crystal; system; functional; remark; O 1s BE shift (initial state only) vs. mean O BE of the defect-free film [eV]; O 1s binding energy shift without final-state effects, relative to the same atom in the absence of the defect [eV]
amorphous InGaZnO4 of low density (4.75 g/cm³); "O atom (bonded to 2 In and 2 Zn; 3.58 Å from the defect) at interstitial H (charge -1; as a hydroxyl; nearest metals Zn at 2.5 Å, In at 2.6 Å, Zn at 2.6 Å, In at 3.0 Å and Zn at 3.0 Å)"; r2SCAN; "not checked against measurements; a learned potential made the glass; it may ionize in a larger cell; metals trap two of the electrons, and in HSE06 such forms are almost never as stable as charge +1; without the cell's charged background, about 0.2 eV higher per unit of positive charge; with the core hole its sign may differ"; -0.24; -0.34